First-principles data

## alpha-Sm (R-3m)
GGA-PBE results
remark: 4f moments left out
spin moment per Sm atom: 0.00 μB
expt.: ordered moment = 0.1 μB (rhombohedral, for Sm)

## rock-salt samarium(II) telluride (Fm-3m), 4f electrons not frozen in the core
PBEsol+U results
spin moment per Sm atom: 5.89 μB